DFT results

Calculations on titanium tritelluride (TiTe3) (space group P21/m, #11) with r²SCAN+rVV10 yield a colour CIELAB (L*) of 74, a colour CIELAB (a*) of -2, a colour CIELAB (b*) of -5 and a colour CIELAB (C*) of 6.

Calculations on GeRhSr (space group P4/nmm, #129) with r²SCAN+rVV10 yield a colour CIELAB (L*) of 72, a colour CIELAB (a*) of 6, a colour CIELAB (b*) of 13 and a colour CIELAB (C*) of 15.

Calculations on Co4InMg (space group F-43m, #216) with r2SCAN yield a colour CIELAB (L*) of 84, a colour CIELAB (a*) of 1, a colour CIELAB (b*) of 8 and a colour CIELAB (C*) of 8.

With r²SCAN+rVV10, we obtain for FrPd2Sb (space group Pmmn) a colour CIELAB (L*) of 66, a colour CIELAB (a*) of 8, a colour CIELAB (b*) of -3 and a colour CIELAB (C*) of 8.

Calculations on Bi3S2Te (space group P-3m1, #164) with r²SCAN+rVV10 yield a colour CIELAB (L*) of 76, a colour CIELAB (a*) of 1, a colour CIELAB (b*) of -9 and a colour CIELAB (C*) of 9.

With r2SCAN, we obtain for Ni2SnTa (space group P63/mmc, #194) a colour CIELAB (L*) of 77, a colour CIELAB (a*) of -4, a colour CIELAB (b*) of 2 and a colour CIELAB (C*) of 5.

With r2SCAN, we obtain for FeNiRhTa (space group Pmmm, #47) a colour CIELAB (L*) of 83, a colour CIELAB (a*) of -1, a colour CIELAB (b*) of 1 and a colour CIELAB (C*) of 1.

Calculations on Mn2Zr (space group R-3m, #166) with r2SCAN yield a colour CIELAB (L*) of 79, a colour CIELAB (a*) of 0.00, a colour CIELAB (b*) of 4 and a colour CIELAB (C*) of 4.

Calculations on Mg3Pt12Sn (space group P4/mmm, #123) with r2SCAN yield a colour CIELAB (L*) of 84, a colour CIELAB (a*) of 0.00, a colour CIELAB (b*) of 0.00 and a colour CIELAB (C*) of 1.

With r2SCAN, we obtain for Co2Pt3 (space group I4/mmm, #139) a colour CIELAB (L*) of 86, a colour CIELAB (a*) of -1, a colour CIELAB (b*) of 2 and a colour CIELAB (C*) of 2.

With r2SCAN, we obtain for Ir2Y3 (space group R-3c, #167) a colour CIELAB (L*) of 75, a colour CIELAB (a*) of 1, a colour CIELAB (b*) of -1 and a colour CIELAB (C*) of 2.

Calculations on AgLaPt (space group Cmcm, #63) with r2SCAN yield a colour CIELAB (L*) of 74, a colour CIELAB (a*) of -2, a colour CIELAB (b*) of 4 and a colour CIELAB (C*) of 5.

With r2SCAN, we obtain for HfRh4ScSi2 (space group Amm2, #38) a colour CIELAB (L*) of 74, a colour CIELAB (a*) of 1, a colour CIELAB (b*) of 4 and a colour CIELAB (C*) of 4.

With r2SCAN, we obtain for Co6NiRh (space group P-6m2, #187) a colour CIELAB (L*) of 87, a colour CIELAB (a*) of -2, a colour CIELAB (b*) of 1 and a colour CIELAB (C*) of 2.

Calculations on IrPd5 (space group Cmmm, #65) with r2SCAN yield a colour CIELAB (L*) of 89, a colour CIELAB (a*) of 0.00, a colour CIELAB (b*) of 3 and a colour CIELAB (C*) of 3.

Calculations on AuLa2O2 (space group I4/mmm, #139) with r2SCAN yield a colour CIELAB (L*) of 46, a colour CIELAB (a*) of 3, a colour CIELAB (b*) of -8 and a colour CIELAB (C*) of 9.

Calculations on Ag3AuBa4 (space group Pmm2, #25) with r2SCAN yield a colour CIELAB (L*) of 74, a colour CIELAB (a*) of 3, a colour CIELAB (b*) of 2 and a colour CIELAB (C*) of 4.

With r2SCAN, we obtain for Rh6CuIn5 (space group Cmmm) a colour CIELAB (L*) of 78, a colour CIELAB (a*) of 0.00, a colour CIELAB (b*) of 5 and a colour CIELAB (C*) of 5.

Calculations on Co2S2Sc7 (space group Imm2, #44) with r2SCAN yield a colour CIELAB (L*) of 74, a colour CIELAB (a*) of 0.00, a colour CIELAB (b*) of 2 and a colour CIELAB (C*) of 2.

With r2SCAN, we obtain for Ir5PtV2 (space group Amm2, #38) a colour CIELAB (L*) of 85, a colour CIELAB (a*) of 0.00, a colour CIELAB (b*) of -3 and a colour CIELAB (C*) of 3.

Calculations on Mg2RuSi (space group P63/mmc, #194) with r2SCAN yield a colour CIELAB (L*) of 75, a colour CIELAB (a*) of 3, a colour CIELAB (b*) of 3 and a colour CIELAB (C*) of 4.

Calculations on Pu5Ir3 (space group I4/mcm) with r2SCAN yield a colour CIELAB (L*) of 80, a colour CIELAB (a*) of 1, a colour CIELAB (b*) of 4 and a colour CIELAB (C*) of 4.

With r2SCAN, we obtain for ordered Hf0.5Ti0.5Fe (space group P4/mmm, #123) a colour CIELAB (L*) of 80, a colour CIELAB (a*) of 2, a colour CIELAB (b*) of -1 and a colour CIELAB (C*) of 2.

Calculations on MgRu2Ta (space group P4/mmm, #123) with r2SCAN yield a colour CIELAB (L*) of 77, a colour CIELAB (a*) of -1, a colour CIELAB (b*) of -3 and a colour CIELAB (C*) of 3.

With r2SCAN, we obtain for AgCa2Ge (space group P4/mmm, #123) a colour CIELAB (L*) of 84, a colour CIELAB (a*) of -3, a colour CIELAB (b*) of 14 and a colour CIELAB (C*) of 15.

With r2SCAN, we obtain for ordered Mg0.5Cd0.5Ag (space group Fm-3m, #225) a colour CIELAB (L*) of 77, a colour CIELAB (a*) of 12, a colour CIELAB (b*) of -14 and a colour CIELAB (C*) of 18.

With r2SCAN, we obtain for Ni2YZn5 (space group Immm, #71) a colour CIELAB (L*) of 81, a colour CIELAB (a*) of 6, a colour CIELAB (b*) of 2 and a colour CIELAB (C*) of 6.

Calculations on NiO4Rh (space group Cmmm, #65) with r²SCAN+U yield a colour CIELAB (L*) of 72, a colour CIELAB (a*) of 1, a colour CIELAB (b*) of 23 and a colour CIELAB (C*) of 23.

With r2SCAN, we obtain for Ca2In3Y (space group P4/mmm, #123) a colour CIELAB (L*) of 83, a colour CIELAB (a*) of -3, a colour CIELAB (b*) of -1 and a colour CIELAB (C*) of 3.

Calculations on GaHf2Pt9 (space group P4/mmm, #123) with r2SCAN yield a colour CIELAB (L*) of 81, a colour CIELAB (a*) of 1, a colour CIELAB (b*) of -1 and a colour CIELAB (C*) of 1.

Calculations on Co3RuSc2 (space group P63/mmc, #194) with r2SCAN yield a colour CIELAB (L*) of 81, a colour CIELAB (a*) of 0.00, a colour CIELAB (b*) of 3 and a colour CIELAB (C*) of 3.

With r2SCAN, we obtain for HfTaTi2 (space group P4/mmm, #123) a colour CIELAB (L*) of 72, a colour CIELAB (a*) of 7, a colour CIELAB (b*) of -1 and a colour CIELAB (C*) of 8.